DFT results

We ran ωB97M-V/SMD//B3LYP-D4 on Si–H bond cleavage in the silicon cluster model SiH(SiH₃)₂-H by HF₂⁻ in aqueous solution (1 further explicit water, etchant at 1 mol/L, associative path) (remark: this method missed its lab check; rough, as its top isn't a saddle; with so few waters the barrier may be far off) and found that its gas-phase electronic term ΔE‡_gas of the Gibbs energy of activation at 25 °C is 11.3 kJ/mol, its continuum solvation contribution to the Gibbs energy of activation at 25 °C is 30.4 kJ/mol and its zero-point energy contribution to the Gibbs free energy of activation at 25 °C is -2.5 kJ/mol. When the aqueous cleavage of the Si-H bond of Si(OSiH3)2(SiH3)-H (a cluster model of silicon's native oxide) by NH2O⁻ (3 further explicit waters, etchant at 1 mol/L, associative path) is calculated with ωB97M-V/SMD//B3LYP-D4 (remark: this method missed its lab check), the gas-phase electronic term ΔE‡_gas of the Gibbs energy of activation at 25 °C is 109.4 kJ/mol, the continuum solvation contribution to the Gibbs energy of activation at 25 °C is -39.0 kJ/mol, the zero-point energy contribution to the Gibbs free energy of activation at 25 °C is -19.8 kJ/mol, the thermal enthalpy correction to ΔG‡ (excluding ZPE) at 25 °C is -0.3 kJ/mol and the entropy term (-TΔS) of the free energy barrier at 25 °C is 1.5 kJ/mol. We ran ωB97M-V/SMD//B3LYP-D4 on the Si-Si bond-breaking attack of HF₂⁻(aq) on the SiF₃-SiH₂OH cluster model of silicon (3 further explicit waters, etchant at 1 mol/L, associative path) (remark: this method missed its lab check) and found that its gas-phase electronic term ΔE‡_gas of the Gibbs energy of activation at 25 °C is 68.6 kJ/mol, its continuum solvation contribution to the Gibbs energy of activation at 25 °C is -19.0 kJ/mol, its zero-point energy contribution to the Gibbs free energy of activation at 25 °C is 0.3 kJ/mol, its thermal enthalpy correction to ΔG‡ (excluding ZPE) at 25 °C is -0.3 kJ/mol and its entropy term (-TΔS) of the free energy barrier at 25 °C is -0.3 kJ/mol. When the aqueous cleavage of the Si-C bond of SiF₃-CH₂NH₂ (a cluster model of a low-k film, as made or after a plasma) by water (3 further explicit waters, in pure water, associative path) is calculated with ωB97M-V/SMD//B3LYP-D4 (remark: this method missed its lab check), the gas-phase electronic term ΔE‡_gas of the Gibbs energy of activation at 25 °C is 161.5 kJ/mol, the continuum solvation contribution to the Gibbs energy of activation at 25 °C is -20.7 kJ/mol, the zero-point energy contribution to the Gibbs free energy of activation at 25 °C is -9.8 kJ/mol, the thermal enthalpy correction to ΔG‡ (excluding ZPE) at 25 °C is -2.7 kJ/mol and the entropy term (-TΔS) of the free energy barrier at 25 °C is 6.0 kJ/mol. We ran ωB97M-V/SMD//B3LYP-D4 on the H₃PO₄-aided aqueous reaction of water with the SiGe model cluster SiH(GeH₃)₂-OH that breaks the Si–O bond (3 further explicit waters, etchant at 1 mol/L, associative path) (remark: this method missed its lab check) and found that its gas-phase electronic term ΔE‡_gas of the Gibbs energy of activation at 25 °C is 1.0 kJ/mol, its continuum solvation contribution to the Gibbs energy of activation at 25 °C is 7.5 kJ/mol, its zero-point energy contribution to the Gibbs free energy of activation at 25 °C is 1.7 kJ/mol, its thermal enthalpy correction to ΔG‡ (excluding ZPE) at 25 °C is -0.8 kJ/mol and its entropy term (-TΔS) of the free energy barrier at 25 °C is 57.4 kJ/mol. We ran ωB97M-V/SMD//B3LYP-D4 on the aqueous oxidation of the Si-C bond of Si(OH)F2-CH3 (a cluster model of a low-k organosilicate) by H2O2 (3 further explicit waters, etchant at 1 mol/L, multistep oxidation) (remark: this method missed its lab check; probably too high, as this functional overestimates saddles with a long O-O bond) and found that its gas-phase electronic term ΔE‡_gas of the Gibbs energy of activation at 25 °C is 67.3 kJ/mol, its continuum solvation contribution to the Gibbs energy of activation at 25 °C is 27.0 kJ/mol, its zero-point energy contribution to the Gibbs free energy of activation at 25 °C is 1.5 kJ/mol, its thermal enthalpy correction to ΔG‡ (excluding ZPE) at 25 °C is -0.6 kJ/mol and its entropy term (-TΔS) of the free energy barrier at 25 °C is 51.7 kJ/mol. We ran ωB97M-V/SMD//B3LYP-D4 on acidic hydrolytic cleavage of the Ga-O bond joining Ga(OH)₂(H₂O) and OSi(OH)₃ by H₃O⁺ in aqueous solution, as a cluster model of gallium silicate (3 further explicit waters, etchant at 1 mol/L, hydrolysis) (remark: this method missed its lab check; the metal has fewer neighbors than in many solids, so may react far more easily than its film; the metal may hold too few waters; ωB97M-V's barriers on metals are below measured ones; forms with a further bridge, which can be much lower, were left out) and found that its gas-phase electronic term ΔE‡_gas of the Gibbs energy of activation at 25 °C is 47.1 kJ/mol, its continuum solvation contribution to the Gibbs energy of activation at 25 °C is -11.7 kJ/mol, its zero-point energy contribution to the Gibbs free energy of activation at 25 °C is -2.9 kJ/mol, its thermal enthalpy correction to ΔG‡ (excluding ZPE) at 25 °C is -5.3 kJ/mol and its entropy term (-TΔS) of the free energy barrier at 25 °C is 9.4 kJ/mol. We ran ωB97M-V/SMD//B3LYP-D4 on the aqueous cleavage of the Si-H bond of SiH2(NH2)-H (a cluster model of hydrogen-rich nitride or polysilazane) by HF (3 further explicit waters, etchant at 1 mol/L, associative path) (remark: this method missed its lab check; probably overstates the barrier, as another protonated group would leave first) and found that its gas-phase electronic term ΔE‡_gas of the Gibbs energy of activation at 25 °C is 143.5 kJ/mol, its continuum solvation contribution to the Gibbs energy of activation at 25 °C is -44.6 kJ/mol, its zero-point energy contribution to the Gibbs free energy of activation at 25 °C is -6.6 kJ/mol, its thermal enthalpy correction to ΔG‡ (excluding ZPE) at 25 °C is -8.6 kJ/mol and its entropy term (-TΔS) of the free energy barrier at 25 °C is 19.1 kJ/mol. We ran ωB97M-V/SMD//B3LYP-D4 on the aqueous cleavage of the Si-O bond of Si(OH)F2-OSiH3 (a cluster model of SiO2) by acid hydrolysis with H3O⁺ (1 further explicit water, etchant at 1 mol/L, associative path) (remark: this method missed its lab check; with so few waters the barrier may be far off) and found that its gas-phase electronic term ΔE‡_gas of the Gibbs energy of activation at 25 °C is 2.9 kJ/mol, its continuum solvation contribution to the Gibbs energy of activation at 25 °C is 35.9 kJ/mol, its zero-point energy contribution to the Gibbs free energy of activation at 25 °C is 14.7 kJ/mol, its thermal enthalpy correction to ΔG‡ (excluding ZPE) at 25 °C is -3.4 kJ/mol and its entropy term (-TΔS) of the free energy barrier at 25 °C is 52.1 kJ/mol. When the aqueous cleavage of the In-O bond of InF2(H2O)-OIn(OH)2(H2O) (a cluster model of In2O3) by OH⁻ (3 further explicit waters, etchant at 1 mol/L, hydrolysis) is calculated with ωB97M-V/SMD//B3LYP-D4 (remark: this method missed its lab check; the metal has fewer neighbors than in many solids, so may react far more easily than its film; the metal may hold too few waters; ωB97M-V's barriers on metals are below measured ones; forms with a further bridge, which can be much lower, were left out), the gas-phase electronic term ΔE‡_gas of the Gibbs energy of activation at 25 °C is 38.5 kJ/mol, the continuum solvation contribution to the Gibbs energy of activation at 25 °C is -2.6 kJ/mol, the zero-point energy contribution to the Gibbs free energy of activation at 25 °C is -4.0 kJ/mol, the thermal enthalpy correction to ΔG‡ (excluding ZPE) at 25 °C is -0.7 kJ/mol and the entropy term (-TΔS) of the free energy barrier at 25 °C is 0.5 kJ/mol. We ran ωB97M-V/SMD//B3LYP-D4 on HF₂⁻-induced Ge–Ge cleavage of Ge(GeH₃)(OH)₂-GeH₃ in water (cluster model for Ge) (4 further explicit waters, etchant at 1 mol/L, associative path) (remark: this method missed its lab check; ωB97M-V's barriers for Ge and SiGe are far above those from measured etch rates) and found that its gas-phase electronic term ΔE‡_gas of the Gibbs energy of activation at 25 °C is -16.0 kJ/mol, its continuum solvation contribution to the Gibbs energy of activation at 25 °C is 74.7 kJ/mol, its zero-point energy contribution to the Gibbs free energy of activation at 25 °C is 0.3 kJ/mol, its thermal enthalpy correction to ΔG‡ (excluding ZPE) at 25 °C is -4.1 kJ/mol and its entropy term (-TΔS) of the free energy barrier at 25 °C is 63.3 kJ/mol. When the aqueous cleavage of the Si-Si bond of Si(SiH3)F2-SiH3 (a cluster model of silicon) by OH⁻ (4 further explicit waters, etchant at 1 mol/L, associative path) is calculated with ωB97M-V/SMD//B3LYP-D4 (remark: this method missed its lab check), the gas-phase electronic term ΔE‡_gas of the Gibbs energy of activation at 25 °C is 41.0 kJ/mol, the continuum solvation contribution to the Gibbs energy of activation at 25 °C is 11.0 kJ/mol, the zero-point energy contribution to the Gibbs free energy of activation at 25 °C is -6.2 kJ/mol, the thermal enthalpy correction to ΔG‡ (excluding ZPE) at 25 °C is 0.2 kJ/mol and the entropy term (-TΔS) of the free energy barrier at 25 °C is -3.6 kJ/mol. When the aqueous cleavage of the Ge-Si bond of GeH(OH)2-SiH3 (a cluster model of SiGe) by HF with H3O⁺ (3 further explicit waters, etchant at 1 mol/L, its parts already together, associative path) is calculated with ωB97M-V/SMD//B3LYP-D4 (remark: this method missed its lab check; ωB97M-V's barriers for Ge and SiGe are far above those from measured etch rates), the gas-phase electronic term ΔE‡_gas of the Gibbs energy of activation at 25 °C is 258.1 kJ/mol, the continuum solvation contribution to the Gibbs energy of activation at 25 °C is -72.4 kJ/mol, the zero-point energy contribution to the Gibbs free energy of activation at 25 °C is -11.5 kJ/mol, the thermal enthalpy correction to ΔG‡ (excluding ZPE) at 25 °C is -4.6 kJ/mol and the entropy term (-TΔS) of the free energy barrier at 25 °C is 8.0 kJ/mol. We ran ωB97M-V/SMD//B3LYP-D4 on the aqueous oxidation of the Ge-H bond of GeH2(SiH3)-H (a cluster model of SiGe) by H2O2 with F⁻ (3 further explicit waters, etchant at 1 mol/L, its parts already together, one-step oxidation) (remark: this method missed its lab check; B3LYP-D4 and ωB97M-V disagree, so the saddle may be misplaced; probably too high, as this functional overestimates saddles with a long O-O bond; ωB97M-V's barriers for Ge and SiGe are far above those from measured etch rates) and found that its gas-phase electronic term ΔE‡_gas of the Gibbs energy of activation at 25 °C is 142.4 kJ/mol, its continuum solvation contribution to the Gibbs energy of activation at 25 °C is -6.6 kJ/mol, its zero-point energy contribution to the Gibbs free energy of activation at 25 °C is -10.4 kJ/mol, its thermal enthalpy correction to ΔG‡ (excluding ZPE) at 25 °C is 4.7 kJ/mol and its entropy term (-TΔS) of the free energy barrier at 25 °C is 34.9 kJ/mol. When In–As bond cleavage in In(OH)₂(H₂O)-AsH₂ (a cluster model of InAs) by OH⁻ in aqueous solution (4 further explicit waters, etchant at 1 mol/L, hydrolysis) is calculated with ωB97M-V/SMD//B3LYP-D4 (remark: this method missed its lab check; the metal has fewer neighbors than in many solids, so may react far more easily than its film; the metal may hold too few waters; ωB97M-V's barriers on metals are below measured ones), the gas-phase electronic term ΔE‡_gas of the Gibbs energy of activation at 25 °C is 93.1 kJ/mol, the continuum solvation contribution to the Gibbs energy of activation at 25 °C is 25.2 kJ/mol, the zero-point energy contribution to the Gibbs free energy of activation at 25 °C is -13.2 kJ/mol, the thermal enthalpy correction to ΔG‡ (excluding ZPE) at 25 °C is -1.9 kJ/mol and the entropy term (-TΔS) of the free energy barrier at 25 °C is 5.9 kJ/mol. When Ge-H cleavage, GeH₂(SiH₃)-H cluster for SiGe, OH⁻ with N(CH₃)₄⁺, aqueous (3 further explicit waters, etchant at 1 mol/L, its parts already together, direct path with no adduct) is calculated with ωB97M-V/SMD//B3LYP-D4 (remark: this method missed its lab check; rough, as its top isn't a saddle; ωB97M-V's barriers for Ge and SiGe are far above those from measured etch rates), the gas-phase electronic term ΔE‡_gas of the Gibbs energy of activation at 25 °C is 135.0 kJ/mol, the continuum solvation contribution to the Gibbs energy of activation at 25 °C is -60.8 kJ/mol, the zero-point energy contribution to the Gibbs free energy of activation at 25 °C is -3.7 kJ/mol, the thermal enthalpy correction to ΔG‡ (excluding ZPE) at 25 °C is 3.6 kJ/mol and the entropy term (-TΔS) of the free energy barrier at 25 °C is 41.3 kJ/mol.